{"formula": "TiMo3Se8", "sg": "Pmm2", "case": "neutral Ti-on-Mo antisite (site 3 of 3), 48-atom cell", "xc": "r2SCAN+rVV10", "mean radial displacement of the defect's first coordination shell (positive outward) [Å]": 0.011, "max. displacement of host atoms [Å]": 0.080}
{"formula": "Ga2Te2BrI", "sg": "Cm", "case": "neutral Te on the I site, supercell of 36 atoms", "xc": "r2SCAN+D3(BJ)", "mean radial displacement of the defect's first coordination shell (positive outward) [Å]": -0.104, "max. displacement of host atoms [Å]": 0.154}